Calculations on LiFeAs2O7 (C2) with PBE yield a mean distance from the Fe site to its 6 nearest neighbours of 2.029 Å.

Calculations on ordered NiGe0.125Si0.875 (Pm) ([001] axis strained uniaxially by +2.4%) with PBE yield a density of states within about 0.4 eV of the Fermi level of 0.316 states/eV per atom and a uniaxial stress, positive in tension of 2.908 GPa.

Calculations on WAl2 (Cmmm) with PBE yield a density of states within about 0.2 eV of the Fermi level of 0.656 states/eV per atom.

With PET-OMAD-S (machine-learned potential), we obtain for SnCd3Se2Te2 (C2/m) (remark: without LO-TO splitting) a highest zone-center phonon frequency of 143 cm-1.

With PBEsol, we obtain for MnPtGa (P6_3/mmc) a density of states within about 0.2 eV of the Fermi level of 0.576 states/eV per atom, a spin polarisation near the Fermi level of -30.84 % and a largest spin moment on one atom of 3.267 μB.

Calculations on TiNbCu4Al2 (Pmm2) with LDA (remark: doubtful: it includes the strain energy of another functional's geometry) yield a formation energy of -0.1 eV/atom.

Calculations on L12 Pt3Mn (Pm-3m) (FM state) with PBEsol yield a net magnetic moment of 1.0 μB/atom. Measurements on Pt3Mn (Cu3Au type, Pm-3m) find a saturation moment per atom of 1.03 μB (77 K).

With PET-MAD-S 1.6 (machine-learned potential), we obtain for TiNbN2 (P4/mmm) ((001) biaxial strain, ε = -1.5%) an energy relative to the unstrained cell of 9.610 meV/atom and a mean in-plane stress, positive in tension of -10.48 GPa.

Calculations on Mo6CoPt (Pm-3) with MACE-MPA-0 (machine-learned potential) yield a lowest optical phonon at the zone centre (negative if imaginary) of 61.05 cm⁻¹.

Calculations on SnO2 (P3121) with PBE (remark: doubtful) yield a hole mass (harmonic mean over directions) of 7.085 m_e.

Calculations on chalcopyrite AgAlSe2 (I-42d) (-4.5% biaxial strain in the (100) plane) with PBE+D3(BJ) yield a calculated smallest direct gap of 1.165 eV. As measured, unstrained AgAlSe2 (chalcopyrite, I-42d) has a band gap of 2.55 eV.

Calculations on ordered Si0.5Ge0.5 (R-3m) (ε = +1.5% along [0001], all other strain components zero) with LDA yield a mean distance to the nearest neighbour of 2.375 Å, a shortest distance from Si to its first shell of neighbours of 2.355 Å and a longest distance from Si to its first shell of neighbours of 2.395 Å.